First-principles data

Formula	Space group	System	Theory	Result
ordered Ni$_{2}$Ge$_{0.5}$Si$_{0.5}$	Pmn2$_{1}$	-	LDA	density of states within about 0.4 eV of the Fermi energy 0.438 states/eV per atom
Ca$_{2}$Pt$_{4}$Zn$_{3}$Sn	P$\bar{4}$m2	neutral Zn monovacancy (8-fold site), supercell of 30 atoms	rVV10	density of states within about 0.4 eV of the Fermi energy 0.358 states/eV per atom
LaCu$_{7}$O$_{12}$	Im$\bar{3}$	-	BEEF-vdW	density of states within about 0.4 eV of the Fermi energy 0.458 states/eV per atom
Mg$_{2}$Au$_{4}$AgZn	P4/mmm	neutral Ag-on-Au antisite, supercell of 32 atoms	r²SCAN	density of states within about 0.4 eV of the Fermi energy 0.262 states/eV per atom
Ca3La3Sn4	Amm2	Zr substituting for La (site 1 of 2), 1 in 9	GGA-PBEsol	density of states within about 0.4 eV of the Fermi energy 0.672 states/eV per atom
Zr$_{2}$CoSi	Pmc2$_{1}$	neutral Si monovacancy, supercell of 32 atoms	r²SCAN	density of states within about 0.4 eV of the Fermi energy 0.867 states/eV per atom
ScRh$_{6}$P$_{4}$	P$\bar{6}$	-	optB88-vdW	density of states within about 0.4 eV of the Fermi energy 0.478 states/eV per atom
Sr$_{4}$Zn$_{3}$Ge	Pmm2	neutral Zn monovacancy (site 1 of 3), supercell of 32 atoms	SOGGA11	density of states within about 0.4 eV of the Fermi energy 0.718 states/eV per atom
HfZrTa$_{2}$Ge$_{2}$	I4mm	Nb on the Ta site, site fraction 1/10	rev-vdW-DF2	density of states within about 0.4 eV of the Fermi energy 0.496 states/eV per atom
Zr$_{4}$NbN$_{5}$	R$\bar{3}$m	-	WC	density of states within about 0.4 eV of the Fermi energy 0.339 states/eV per atom
rhombohedral Li2IrCl6 (lithium hexachloroiridate(IV))	R-3	-	rev-vdW-DF2	density of states within about 0.4 eV of the Fermi energy 0.627 states/eV per atom; degree of spin polarisation around E$_{F}$ -23.52 %; maximum local spin moment 0.510 μB
Mn$_{2}$Fe$_{2}$PtNi$_{11}$	P2/m	-	r²SCAN	density of states within about 0.4 eV of the Fermi energy 0.505 states/eV per atom; degree of spin polarisation around E$_{F}$ -40.95 %; maximum local spin moment 3.667 μB